Simulation summary

A B dopant on a Mg site (BMg) in ordered Mg$_{0.75}$Cd$_{0.25}$Te (P$\bar{4}$3m) (alloy with an ordered atomic arrangement) was studied in r²SCAN+rVV10 (remark: this charge state isn't settled), where its d$_{min}$(B–Te), q = +1 equals 2.34 angstrom, its distance of the B atom from the lattice site, charge +1 equals 0.03 angstrom, its d$_{min}$(B–Te), q = 0 equals 2.44 angstrom, its distance of the B atom from the lattice site, charge 0 equals 0.02 angstrom, its d$_{min}$(B–Te), q = -1 equals 2.39 angstrom and its distance of the B atom from the lattice site, charge -1 equals 1.62 angstrom.
A C atom (bonded to 2 H and 2 C; 3.0 Å above the adsorbate-free surface's top heavy atom) of intact adsorbed BuSH on bare cubic TaN(100), distorted (coverage 0.65 per nm²) was studied in PBEsol ΔSCF on r²SCAN+rVV10 geometries (remark: its lab check passed, but had no case like this; the thin slab distorts; the surface is metastable, as it has a lower form; the slab is probably too thin, so it may be 0.4 eV off; the hole is probably overscreened in this small cell), where its C 1s core-level binding energy (CLBE, Fermi-level reference, aligned to one measured peak) equals 285.96 eV.
the ligand-exchange equilibrium [TiO(H$_{2}$O)$_{5}$]²⁺ + C$_{2}$H$_{6}$O$_{2}$ ⇌ [TiO(C$_{2}$H$_{6}$O$_{2}$)(H$_{2}$O)$_{3}$]²⁺ + 2 H$_{2}$O in water (ligand, in any protonation state: ethylene glycol) was studied in ωB97M-V/SMD//B3LYP-D4 with no outer waters (remark: not checked against measurements, and ωB97M-V/SMD's mean absolute error on binding constants is 9.3 log units), where its log K at 25 °C equals 1.2 and its standard reaction Gibbs energy at 25 °C equals -6.6 kJ mol⁻¹.
Within r²SCAN+rVV10, a one-layer AlInS$_{2}$Se sheet isostructural with α-In$_{2}$Se$_{3}$, atomic layers S-Al-Se-In-S counted from the bottom (polar AbBaC arrangement at its own equilibrium lattice, where the polar form has its tetrahedrally coordinated metal below) (remark: not checked against measurements) is found to have an energy relative to the polar form of -12.48 meV per 5-atom cell.
the reaction SiCH3* + H* → CH4* + Si* on Si/Ti-terminated C54-TiSi2(131) (axes a < b < c) was studied in r²SCAN+rVV10//rev-vdW-DF2 (remark: not checked against measurements), where its reaction energy at infinite separation of the adsorbed species equals -0.21 eV.
The Sn–W complex (SnHf–WHf) in monoclinic hafnium dioxide (P2$_{1}$/c) (charge -1, spin 1/2, about C1 symmetry, nucleus: W with 7 O at 2.03 to 2.18 Å, part of the defect and with the most spin) was studied in HSE06 (remark: transition-metal guests' couplings missed their lab check; this charge is never the stable one; may be spin-contaminated; the orbital term is left out, and may be large; the isotropic part lacks core polarization; in a test radical the isotropic part was over 25% off the all-electron value), where its dipolar hyperfine constant T(¹⁸³W) (A∥ = A$_{iso}$ + 2T) equals 19.3 MHz.
Within LAK on r²SCAN geometries, a Ga atom (bonded to 5 O; 3.30 Å from the defect) at an O vacancy holding one H (charge +1; as H on metal; the missing O was bonded to 2 Ga and 1 Zn; nearest metals Ga at 1.7 Å, Zn at 2.0 Å, Ga at 2.5 Å, Zn at 2.9 Å and Ga at 3.1 Å) in gallium zinc oxide (amorphous, 2 Ga per 1 Zn) (remark: such values missed their lab check; a learned potential made the glass; includes a lasting rearrangement of the glass) is found to have a gallium-71 quadrupolar coupling C_Q of 17.3 MHz.
An O vacancy (charge 0; 5.1 Å into the amorphous HfO2 from the interface; nearest its centre are Hf at 2.0 Å, Hf at 2.1 Å and Hf at 2.2 Å) in a stack of amorphous HfO2 on monolayer MoS2 was studied in PBEsol on HSE06+D3(BJ) geometries (remark: atoms' shifts narrowly missed their lab check; one small model of the interface), where its initial-state ΔBE(O 1s) due to the defect (single atom, lower ΔBE of 2 site types 2.6 Å from defect center) equals 0.11 eV, its initial-state ΔBE(O 1s) due to the defect (single atom, higher ΔBE of 2 site types 2.6 Å from defect center) equals 0.17 eV, its defect-induced initial-state O 1s CLS of a single atom at 2.7 Å from the centre of the defect equals 0.08 eV, its defect-induced initial-state O 1s CLS of a single atom at 2.8 Å from the centre of the defect equals 0.09 eV, its defect-induced initial-state O 1s CLS of a single atom at 3.2 Å from the centre of the defect equals 0.03 eV and its defect-induced initial-state O 1s CLS of a single atom at 3.3 Å from the centre of the defect equals -0.06 eV.
Within r²SCAN molecular dynamics, one impact of a neutral 25 eV Ar atom on Si(111) with one CH$_{3}$ on each top-layer Si atom (normal incidence, trajectory passing 1.03 Å from a H atom 2.3 Å above the top and 1.30 Å from a H atom 2.3 Å above the top, slab at 0 K, depth measured down from the host's highest atom, negative above it) (remark: one trajectory, not a mean) is found to have an E$_{kin}$,proj(t = 41 fs) of 13.10 eV, an E$_{kin}$,proj(t = 49.2 fs) of 10.17 eV, an E$_{kin}$,proj(t = 84.9 fs) of 4.66 eV, an E$_{kin}$,proj(t = 110.8 fs) of 0.93 eV, an E$_{kin}$,proj(t = 135.3 fs) of 0.27 eV and an E$_{kin}$,proj(t = 294.5 fs) of 0.35 eV.
Within PBEsol, diffusion of Zr along the Rh(111)–α-quartz SiO$_{2}$(0001) coincidence boundary, SiO$_{2}$ being O-terminated (13:4 lattice match, 13.9° rotation, strains of -1.5% and -1.5% in SiO$_{2}$) (remark: the same calculation in r2SCAN missed its lab check; an idealized interface; metastable, as the host can rebuild around the defect) is found to have a segregation energy from the Rh lattice interior, most stable bulk site as reference (negative = stable segregation) of -3.65 eV.
SnO$_{2}$ (P42/mnm) heavily doped with Mn to 1.1×10²¹ cm⁻³ (4.17% substitution of Sn) (periodic neutral impurities, r2SCAN lattice of the undoped host, spin-orbit coupling neglected) was studied in TASK on r²SCAN geometries (remark: not checked against measurements), where its impurity potential seen by electrons 1.50 eV from E$_{C}$ at a crystal momentum transfer of 0.65 Å⁻¹ (rms matrix element × V$_{cell}$) equals 81 eV Å³.
Within r²SCAN+rVV10, the reaction O-GeMe3* + H → O-GeMe2* + CH4 (ligand's removal by a hydrogen atom; following O-H* + GeMe4 → O-GeMe3* + CH4; the grafted Ge is bonded to one O of the surface) on α-cristobalite SiO2(101) with 4.9 single silanols per nm² (1.63 nm² cell) is found to have a highest occupied orbital energy E$_{HOMO}$ of the unreacted slab (vacuum level at zero) of -7.25 eV, a vacuum-referenced LUMO level of the slab prior to the reaction of -1.25 eV and a Δμ$_{z}$ per cell at the TS relative to the surface before reaction (z along the outward normal) of 0.11 e Å.
Within r²SCAN, a regular Si-O bond near the interface of SiO2 on relaxed Si0.25Ge0.75(001) (0.4 Å into the Si0.25Ge0.75 from interface 1, total charge 0, reaction: Si-O + H2 → Si-H + H-O) (remark: one path at one site in one model; the products have a lower arrangement; only H's modes are counted; not checked against measurements) is found to have a ΔZPE of the forward barrier for H of -0.001 eV, a zero-point energy correction to the forward activation energy, with deuterium of -0.001 eV, a zero-point energy correction to the reverse barrier for hydrogen of -0.141 eV, a zero-point vibrational energy correction to the reverse activation barrier, deuterium isotope of -0.100 eV, a zero-point vibrational energy (ZPVE) correction to the energy of reaction, with H of 0.140 eV and a reaction-energy shift from zero-point motion for ²H of 0.099 eV.
Within r²SCAN, a Zn atom (bonded to 4 O at 1.93 to 1.99 Å) (the higher in coupling of 2 such) in amorphous Ga-Zn oxide (Ga:Zn = 1:5) (defect-free, quenched sample 4) (remark: such values missed their lab check; a learned potential made the glass) is found to have an electric quadrupole interaction constant C_Q(⁶⁷Zn) of 22.1 MHz and an electric field gradient asymmetry parameter of 0.30.
Within r²SCAN, Si on Ti's site in amorphous Ru50Ti50 (mean over sites) (remark: a learned potential made the glass) is found to have a net Bader charge of Si of -0.02 e, an atomic volume of Si from Bader analysis of 13.6 Å³, a magnetic moment of Si of 0 μB and a nearest-neighbour distance from Si of 2.48 angstrom.
the reaction HCHO* → HCO* + H* on Mo(110) precovered with 6.2 Br per nm² (1.12 nm² cell) was studied in RPBE//rev-vdW-DF2, where its transition-state energy relative to the adsorbed reactant equals 0.33 eV, its E$_{a}$ of the reverse step, with the products adsorbed apart as the reference equals 0.90 eV and its transition-state energy relative to that on the clean surface, both referenced to the gas phase equals 0.71 eV.
Within harmonic transition-state theory on r²SCAN+rVV10//rev-vdW-DF2, the surface reaction HCl(a) → Cl(a) + H(a) over Al-terminated Al$_{3}$Ti(110) precovered by Cl at 11.4 per nm² (A = 1.4 nm²) (remark: the same calculation in rev-vdW-DF2 missed its lab check on clean surfaces' barriers; the surface itself rearranges; the layer rearranges into a lower form than its reference; an adsorbed state may be short-lived; the layer has a lower arrangement that the search missed; counts from the reactant's rearranged layer; the top may be too high, as its layer is in a higher form than the reactant's; may include a further rebuilding of the surface) is found to have a log10 of the forward rate coefficient in s⁻¹ at 200 °C of 5.7, a log10 of the forward rate coefficient in s⁻¹ at 300 °C of 6.7, a log10 of the forward rate coefficient in s⁻¹ at 400 °C of 7.3 and a log₁₀(k_−1/s⁻¹), reverse step, per site with θ = 1 for each reacting adsorbate, T = 300 °C of 1.1.
the third transition state in the aqueous cleavage of the Si-N bond of Si(NH2)2(OH)-NH2 (a cluster model of silicon nitride) by HF with HCl (3 further explicit waters, etchant at 1 mol/L, its parts already together, associative path; at this point: 2 H transfers) was studied in ωB97M-V/SMD//B3LYP-D4, where its bond order (Wiberg) of the Si–N linkage to the departing fragment equals 0.45, its intrinsic atomic orbital (IAO) charge on the Si center equals 1.81 e and its IAO atomic charge on the departing N atom equals -0.77 e.
Within r²SCAN ΔSCF on r²SCAN+rVV10 geometries, an O atom (in OH; bonded to H, and to 4 Cu of the surface) of the adsorbed product of the step H2O → OH* + H* (H2O dissociates at a bond to H) on adsorbate-free Cu (100) facet (adsorbate coverage of 0.99 per nm²) (remark: not checked against measurements; the product may have lower forms) is found to have an O 1s BE shift from O with 2 bonded H neighbors in H$_{2}$O vapor (WF of the adsorbate-free surface added) of -3.91 eV, an oxygen 1s chemical shift (initial-state part, relative to oxygen bonded to 2 H in H$_{2}$O vapour, after adding the work function of the surface without adsorbates) of 1.22 eV and a final-state (FS) term of the O 1s CLS (ref. O bound to 2 H in H$_{2}$O gas, adsorbate-free surface WF added) of -5.13 eV.
Interstitial Cu in MgO (Fm-3m) (charge +2, 1 unpaired electron, no free-carrier scattering, 1e20 defects/cm³) was studied in r²SCAN + T-matrix and Boltzmann transport (remark: this method missed its lab check on dopants that give free carriers; the defect's scattering is probably a little low; leaves out scattering by the defect's spin or reorientation; may not be converged in the phonon mesh), where its κ$_{ph}$ at room temperature for a 20 nm phonon-boundary scattering length equals 14.0 W/m·K, its κ$_{ph}$ at room temperature for a 100 nm phonon-boundary scattering length equals 19.9 W/m·K and its κ$_{ph}$ at room temperature for a 1000 nm phonon-boundary scattering length equals 24.4 W/m·K.
An O atom (neighbours Ga at 1.87 Å (which has 4 O), Ga at 1.94 Å (5 O), In at 2.29 Å (6 O)) in amorphous In-Ga-Zn oxide (In:Ga:Zn = 2:3:1) (defect-free, quenched sample 5) was studied in r²SCAN ΔSCF (remark: not checked against measurements; a learned potential made the glass), where its O 1s chemical shift in binding energy, referenced to the average of all O sites in the defect-free film equals -0.22 eV.
Within HSE06, monoclinic (P21/c) Hf0.5Zr0.5O2 with La on 9.38% of the cation sites and V on 9.38% of the cation sites (stress-free, one quasi-random Hf13Zr13La3V3O64 cell) (remark: not checked against measurements) is found to have a calculated band gap (counting any defect levels) of 3.8 eV.
the reaction CoCp(CO)2(g) + 5 NH3(g) → Co(s) + 5 HCN(g) + 2 CO(g) + 15/2 H2(g) was studied in optB88-vdW//rev-vdW-DF2 (remark: this method missed its lab check, putting depositions too far uphill), where its electronic energy change of the reaction, ΔE equals 11.18 eV, its free energy change of the reaction at 200 °C, 1 bar of each gas equals 3.82 eV, its free energy change of the reaction at 300 °C, 1 bar of each gas equals 2.67 eV and its free energy change of the reaction at 400 °C, 1 bar of each gas equals 1.50 eV.
Within rev-vdW-DF2 on r²SCAN+rVV10 geometries, the reaction Si-C + H2S → Si-SH + H-C of one molecule with one Si-C bond in hydrogen-free a-SiOC containing 9 at.% carbon (Si$_{42}$C$_{10}$O$_{64}$ cell) (for a representative 1.88 Å bond between the Si under attack (bound to 2 O, 2 C) and the leaving-group C (bound to 4 Si, at 87°, 109° and 139° to the bond)) (remark: the same calculation in r2SCAN+rVV10 missed its lab check on reaction energies; the glass is a bond-switching model) is found to have an overall reaction energy from the free gas molecule and guest-free glass to the product (negative if downhill) of 1.16 eV.
Within HSE06 on r²SCAN+rVV10 geometries, wurtzite AlN with Mg on 12.5% of the cation sites and Hf on 12.5% of the cation sites, with the dopants confined to every second basal plane (stress-free, Al36Mg6Hf6N48 cell) (remark: this method missed its lab check) is found to have a calculated band gap (counting any defect levels) of 3.7 eV.
Within RPBE on rescaled r²SCAN geometries, S trapped at a vacancy of Si in Mo3Si (Pm-3n) (S next to 12 Mo) (remark: not checked against measurements) is found to have an interstitial S–vacancy binding energy without zero-point correction (positive = attractive) of 6.29 eV and an E$_{b}$(S–vacancy) for interstitial S (positive = bound, incl. r²SCAN ZPE) of 6.33 eV.
a single W atom adsorbed on the Pt(111) surface at 1/4 ML S coverage was studied in RPBE (remark: not checked against measurements; it has partly or wholly broken a bond of the surface; the added element's arrangement is assumed), where its hopping barrier along the easiest diffusion direction equals 0.707 eV.
Within PBEsol, the band of the skeletal bend at CH bonded to two C (the 3rd highest in wavenumber of 4 such; one mode per cell) at the reacting site after the step O-H* + SiPh(OMe)3 → O-SiPh(OMe)2* + MeOH on hydroxylated α-Al$_{2}$O$_{3}$(0001) with a bridging OH density of 15.3 nm⁻² (simulation cell of 1.4 nm²) (remark: not checked against measurements; the product may have lower forms) is found to have an IR intensity per cell with the field normal to the surface of 0.5 km/mol.
the cleavage of the Zr–O bond by H$_{3}$PO$_{4}$ in water for the Zr(OH)$_{3}$-OZr(OH)$_{3}$ cluster model of ZrO$_{2}$ (with 2 more explicit water molecules and 1 mol dm⁻³ etchant, entering group attaches to the metal first, not the most favourable route found) was studied in ωB97M-V/C-PCM//B3LYP-D4 (remark: this method missed its lab check; the metal has fewer neighbors than in many solids, so may react far more easily than its film; the metal may hold too few waters; ωB97M-V's barriers on metals are below measured ones; forms with a further bridge, which can be much lower, were left out), where its Gibbs free energy barrier at 25 °C (largest rise from the reactants or any preceding minimum) equals 96.5 kJ mol⁻¹.
SiF$_{3}$CH$_{3}$ on Si-terminated Mo$_{5}$Si$_{3}$(110) was studied in detailed balance with unit sticking on rev-vdW-DF2 (remark: this method missed its lab check on binding energies), where its log10 of the thermal desorption rate constant k$_{des}$ in s⁻¹ at 200 °C equals 12.7, its log10 of the thermal desorption rate constant k$_{des}$ in s⁻¹ at 300 °C equals 13.1 and its log10 of the thermal desorption rate constant k$_{des}$ in s⁻¹ at 400 °C equals 13.3.
Within rev-vdW-DF2, Rh_4 cluster on the clean m-ZrO$_{2}$($\bar{1}$11) surface (most stable cluster geometry obtained, surface reaction not included) (remark: the same calculation in r2SCAN+rVV10 missed its lab check; rests on an intact structure that is metastable against reacting with the surface) is found to have an island binding energy per atom with respect to well-separated adatoms (> 0 if bound) of 1.12 eV and an energy required to detach a single atom from the cluster onto the bare surface as an isolated adatom of 2.12 eV.
An O atom (bonded to 1 In, 1 Ga and 2 Zn; 3.05 Å from the defect) at an O vacancy with one H 3.0 Å away (charge -1; as H on metal; the missing O was bonded to 1 In and 2 Zn; the metals nearest to the vacant site are In at 1.5 Å, Zn at 1.7 Å, Zn at 2.6 Å, Ga at 3.1 Å and Zn at 3.1 Å) in amorphous In-Ga-Zn-O (In:Ga:Zn = 1:1:4) was studied in LAK on r²SCAN geometries (remark: such values missed their lab check; a learned potential made the glass; metals trap two of the electrons, and in HSE06 such forms are almost never as stable as charge +1), where its ¹⁷O quadrupole coupling constant (C_Q) equals -2.02 MHz.